- aluminium nitride, W$_{Al}$, isotropic average, +1 charge state, 2 unpaired spins, electron-phonon scattering not included: HSE06 (partly with r2SCAN force constants) + T-matrix and Boltzmann transport (remark: the same calculation in r2SCAN missed its lab check on dopants that give free carriers; the defect's scattering is probably a little low; leaves out scattering by the defect's spin or reorientation) defect density required to reduce the lattice thermal conductivity by 10% at 300 K 1.4e+18 per cm³, defect density required to reduce the lattice thermal conductivity by 50% at 300 K 3.4e+19 per cm³
- IGZO [R3m], Sn$_{In}$, ordered cell, q = +1, no phonon-electron scattering, isotropic average: r2SCAN + T-matrix and Boltzmann transport (remark: this method missed its lab check on dopants that give free carriers; the defect's scattering is probably a little low; the real, disordered material conducts heat much less well) defect density required to reduce the lattice thermal conductivity by 10% at 300 K 5e+20 per cm³
- cubic BAs [F-43m], Si on B's site, charge +1, no free-carrier scattering: HSE06 (partly with r2SCAN force constants) + T-matrix and Boltzmann transport (remark: the same calculation in r2SCAN missed its lab check on dopants that give free carriers) defect density required to reduce the lattice thermal conductivity by 10% at 300 K 1e+18 per cm³, defect density required to reduce the lattice thermal conductivity by 50% at 300 K 1.3e+19 per cm³
- β-Ga2O3 [C2/m], vacancy on Ga's site, tetrahedral Ga site, charge -3, no free-carrier scattering, averaged over directions: r2SCAN + T-matrix and Boltzmann transport (remark: this method missed its lab check on dopants that give free carriers; the defect's scattering is probably a little low; the change in the bonds probably reaches beyond the atoms calculated; a lower structure may have been missed; this charge state may not be the stable one) defect density required to reduce the lattice thermal conductivity by 10% at 300 K 2.4e+19 per cm³, defect density required to reduce the lattice thermal conductivity by 50% at 300 K 3.6e+20 per cm³
- 4H-carborundum [P6$_3$mc], Cu$_{i}$, 4H, q = +1, without phonon-carrier scattering, isotropic average: r2SCAN + T-matrix and Boltzmann transport (remark: this method missed its lab check on dopants that give free carriers; the defect's scattering is probably a little low) defect density required to reduce the lattice thermal conductivity by 10% at 300 K 2.1e+18 per cm³, defect density required to reduce the lattice thermal conductivity by 50% at 300 K 6.3e+19 per cm³
- zincblende GeSi, Er$_{Si}$, ordered structure, charge state +1, off-center Er, free-carrier scattering neglected: HSE06 (partly with r2SCAN force constants) + T-matrix and Boltzmann transport (remark: the same calculation in r2SCAN missed its lab check on dopants that give free carriers; rough, as its electronic state depends on the k-points; the real, disordered material conducts heat much less well) defect density required to reduce the lattice thermal conductivity by 10% at 300 K 5.7e+17 per cm³, defect density required to reduce the lattice thermal conductivity by 50% at 300 K 1.2e+19 per cm³
- MgO [Fm-3m], C on Mg's site, charge +2, C relaxed off the site, no free-carrier scattering: r2SCAN + T-matrix and Boltzmann transport (remark: this method missed its lab check on dopants that give free carriers; the defect's scattering is probably a little low) defect density required to reduce the lattice thermal conductivity by 10% at 300 K 1.8e+19 per cm³, defect density required to reduce the lattice thermal conductivity by 50% at 300 K 2.5e+20 per cm³
- diamond (carbon), Sr$_{C}$, defect charge -1, spin moment 1 μ$_B$, phonon-electron scattering not included: r2SCAN + T-matrix and Boltzmann transport (remark: this method missed its lab check on dopants that give free carriers; leaves out scattering by the defect's spin or reorientation; its structure depends on the supercell's size) defect density required to reduce the lattice thermal conductivity by 10% at 300 K 1e+18 per cm³, defect density required to reduce the lattice thermal conductivity by 50% at 300 K 1.3e+19 per cm³
- elemental silicon, Br$_{Si}$, defect charge +1, carrier-phonon scattering not included: r2SCAN + T-matrix and Boltzmann transport (remark: this method missed its lab check on dopants that give free carriers; rough, as its electronic state depends on the k-points) defect density required to reduce the lattice thermal conductivity by 10% at 300 K 2.2e+18 per cm³, defect density required to reduce the lattice thermal conductivity by 50% at 300 K 4.9e+19 per cm³
- α-aluminum(III) oxide, Ni$_{i}$, isotropic average, +2 charge state, 2 unpaired spins, electron-phonon scattering not included: HSE06 (partly with r2SCAN force constants) + T-matrix and Boltzmann transport (remark: the same calculation in r2SCAN missed its lab check on dopants that give free carriers; the defect's scattering is probably a little low; leaves out scattering by the defect's spin or reorientation) defect density required to reduce the lattice thermal conductivity by 10% at 300 K 3.4e+19 per cm³, defect density required to reduce the lattice thermal conductivity by 50% at 300 K 5.8e+20 per cm³
- aluminium arsenide, Ga$_{Al}$, charge state q = 0: PBEsol (partly with r2SCAN force constants) + T-matrix and Boltzmann transport (remark: the same calculation in r2SCAN missed its lab check) defect density required to reduce the lattice thermal conductivity by 10% at 300 K 2.1e+19 per cm³, defect density required to reduce the lattice thermal conductivity by 50% at 300 K 3.1e+20 per cm³
- zincblende boron monophosphide, Y$_{B}$, neutral, Y relaxed off-center: r2SCAN + T-matrix and Boltzmann transport (remark: this method missed its lab check; may not be converged in the phonon mesh) defect density required to reduce the lattice thermal conductivity by 10% at 300 K 1.2e+18 per cm³, defect density required to reduce the lattice thermal conductivity by 50% at 300 K 2e+19 per cm³
- zincblende aluminum monophosphide [F$\bar{4}$3m], In$_{Al}$, charge state q = 0: PBEsol (partly with r2SCAN force constants) + T-matrix and Boltzmann transport (remark: the same calculation in r2SCAN missed its lab check) defect density required to reduce the lattice thermal conductivity by 10% at 300 K 2.3e+18 per cm³, defect density required to reduce the lattice thermal conductivity by 50% at 300 K 8.9e+19 per cm³
- BN [F-43m], H on N's site, charge +1, 1 unpaired electron, no free-carrier scattering: HSE06 (partly with r2SCAN force constants) + T-matrix and Boltzmann transport (remark: the same calculation in r2SCAN missed its lab check on dopants that give free carriers; the defect's scattering is probably a little low; leaves out scattering by the defect's spin or reorientation; from a small supercell, whose images affect the defect strongly) defect density required to reduce the lattice thermal conductivity by 10% at 300 K 2.1e+18 per cm³, defect density required to reduce the lattice thermal conductivity by 50% at 300 K 3.5e+19 per cm³
- bromellite (beryllium monoxide), oxygen monovacancy (V_O), direction-averaged, defect charge +2, carrier-phonon scattering not included: r2SCAN + T-matrix and Boltzmann transport (remark: this method missed its lab check on dopants that give free carriers; the defect's scattering is probably a little low; a lower structure may have been missed; this charge state may not be the stable one) defect density required to reduce the lattice thermal conductivity by 10% at 300 K 6.3e+18 per cm³, defect density required to reduce the lattice thermal conductivity by 50% at 300 K 7.5e+19 per cm³
- aluminium antimonide, B$_{Sb}$, defect charge -2, carrier-phonon scattering not included: r2SCAN + T-matrix and Boltzmann transport (remark: this method missed its lab check on dopants that give free carriers; the defect's scattering is probably a little low) defect density required to reduce the lattice thermal conductivity by 10% at 300 K 3e+18 per cm³, defect density required to reduce the lattice thermal conductivity by 50% at 300 K 5.7e+19 per cm³
- zinc(II) selenide, substitutional B on the Zn site, +1 charge state, excluding phonon scattering by free carriers: PBEsol (partly with r2SCAN force constants) + T-matrix and Boltzmann transport (remark: the same calculation in r2SCAN missed its lab check on dopants that give free carriers; the defect's scattering is probably a little low) defect density required to reduce the lattice thermal conductivity by 10% at 300 K 4.2e+19 per cm³, defect density required to reduce the lattice thermal conductivity by 50% at 300 K 7.3e+20 per cm³
- indium monophosphide, Ru$_{In}$, defect charge +1, carrier-phonon scattering not included: HSE06 (partly with r2SCAN force constants) + T-matrix and Boltzmann transport (remark: the same calculation in r2SCAN missed its lab check on dopants that give free carriers; the defect's scattering is probably a little low; from a small supercell, whose images affect the defect strongly) defect density required to reduce the lattice thermal conductivity by 10% at 300 K 8.5e+18 per cm³, defect density required to reduce the lattice thermal conductivity by 50% at 300 K 1.3e+20 per cm³
- monoclinic ZrO2 [P21/c], Mg on Zr's site, charge -2, no free-carrier scattering, averaged over directions: HSE06 (partly with r2SCAN force constants) + T-matrix and Boltzmann transport (remark: the same calculation in r2SCAN missed its lab check on dopants that give free carriers; the defect's scattering is probably a little low; the host's anharmonic force constants fit less well than usual) defect density required to reduce the lattice thermal conductivity by 10% at 300 K 6.6e+19 per cm³
- indium monoarsenide, Li$_{i}$, defect charge +1, carrier-phonon scattering not included: r2SCAN + T-matrix and Boltzmann transport (remark: this method missed its lab check on dopants that give free carriers; the defect's scattering is probably a little low; the host's gap nearly or wholly closes in this functional) defect density required to reduce the lattice thermal conductivity by 10% at 300 K 4.5e+19 per cm³, defect density required to reduce the lattice thermal conductivity by 50% at 300 K 9.6e+20 per cm³
- gallium monoarsenide, O$_{As}$, defect charge +1, carrier-phonon scattering not included: PBEsol (partly with r2SCAN force constants) + T-matrix and Boltzmann transport (remark: the same calculation in r2SCAN missed its lab check on dopants that give free carriers; the defect's scattering is probably a little low) defect density required to reduce the lattice thermal conductivity by 10% at 300 K 5e+18 per cm³, defect density required to reduce the lattice thermal conductivity by 50% at 300 K 9.1e+19 per cm³
- bixbyite In2O3 [Ia-3], Ca on In's site, C2-symmetric In site, charge -1, no free-carrier scattering: HSE06 (partly with r2SCAN force constants) + T-matrix and Boltzmann transport (remark: the same calculation in r2SCAN missed its lab check on dopants that give free carriers; the defect's scattering is probably a little low) defect density required to reduce the lattice thermal conductivity by 10% at 300 K 3.1e+20 per cm³
- gallium mononitride, B$_{Ga}$, direction-averaged value for charge-neutral defects: HSE06 (partly with r2SCAN force constants) + T-matrix and Boltzmann transport (remark: the same calculation in r2SCAN missed its lab check; from a small supercell, whose images affect the defect strongly) defect density required to reduce the lattice thermal conductivity by 10% at 300 K 1.5e+19 per cm³, defect density required to reduce the lattice thermal conductivity by 50% at 300 K 2.6e+20 per cm³
- germanium, Ni$_{i}$, charge state q = 0: r2SCAN + T-matrix and Boltzmann transport (remark: this method missed its lab check; rough, as an atom is too loosely held to be harmonic) defect density required to reduce the lattice thermal conductivity by 10% at 300 K 1.5e+19 per cm³, defect density required to reduce the lattice thermal conductivity by 50% at 300 K 3.5e+20 per cm³